At the r2SCAN, with a core hole level, LiZrPt2 in P63/mmc (element: Zr) shows a mean E_B(Zr 3d5/2) with the core hole included of 179.62 eV and a span of 3d5/2 XPS binding energies over all zirconium sites of 0.00 eV.